Sc2AlSi2 [P4/mbm] by DFT-r2SCAN => computed bandgap energy 0.00 eV
GaIr2LaSi [No. 129] by DFT-r2SCAN => computed bandgap energy 0.00 eV
RuGa35N36 [No. 8] by DFT-HSE06 => computed bandgap energy 1.18 eV
Ba2GeN [No. 14] by DFT-HSE06 => computed bandgap energy 0.41 eV
InMgCuTe3 [No. 8] by DD-RSH-CAM with spin-orbit coupling => computed bandgap energy 1.65 eV
Ag3Na5S4 [No. 49] by DD-r²SCANH with spin-orbit coupling => computed bandgap energy 3.39 eV
InMoHf2 [No. 225] by DFT-r2SCAN => computed bandgap energy 0.00 eV
Al14Mg3O24 [No. 8] by DD-r²SCANH => computed bandgap energy 8.59 eV
Mg2GeS4 [No. 62] by DFT-HSE06 => computed bandgap energy 3.49 eV
SrCd7Zn8Te12Se4 [P1] by HSEsol => computed bandgap energy 1.70 eV
LiMnI4 [P21/c] by DFT-HSE06 => computed bandgap energy 0.67 eV
InSbS3 [Pnma] by HSE06 with spin-orbit coupling => computed bandgap energy 2.10 eV
La2CaSe4 [No. 122] by G0W0 with spin-orbit coupling => computed bandgap energy 2.99 eV
Bi6Y17SbO36 [No. 1] by r²SCANh => computed bandgap energy 3.65 eV
ZrFeCl6 [No. 163] by DFT-HSE06 => computed bandgap energy 3.24 eV
In3Pt2Ca [No. 12] by DFT-r2SCAN => computed bandgap energy 0.00 eV
Ba2HoTaO6 [Fm-3m] by DD-r²SCANH (remark: 4f levels left out) => computed bandgap energy 5.95 eV
Y2Si2O7 [No. 227] by DFT-HSE06 => computed bandgap energy 6.71 eV
CdNa2S2 [No. 156] by DD-RSH-CAM with spin-orbit coupling => computed bandgap energy 2.78 eV
AlInP2 [No. 115] by DD-r²SCANH with spin-orbit coupling => computed bandgap energy 2.41 eV; vs measured: Al0.5In0.5P (alloy, F-43m): smallest direct gap = 2.61 eV (film, 6e+17 carriers per cm³, p-type cladding layer in laser structure, photoreflectance)
Sc7Au8PdS16 [No. 12] by r²SCANh => computed bandgap energy 0.86 eV
BaRhAs2 [Cmcm] by r²SCAN+rVV10 => computed bandgap energy 0.00 eV
GaBiO3 [No. 54] by G0W0 with spin-orbit coupling => computed bandgap energy 3.34 eV
WAl8Sc7F48 [No. 148] by DFT-r2SCAN => computed bandgap energy 2.31 eV